[PET-MAD-S 1.6 (machine-learned potential)] barium zirconium titanium oxide (Ba2ZrTiO6) [P4/mmm, #123], +1% equibiaxial strain in (100), other strain components zero: E_strain = 3.284 meV per atom, avg. in-plane stress (+ = tension) = 3.709 GPa
[SevenNet-0 (machine-learned potential)] ordered PtGe0.125Si0.875 [Pm, #6], (001) biaxial strain, ε = +2.4%: E_strain = 6.589 meV per atom, avg. in-plane stress (+ = tension) = 2.753 GPa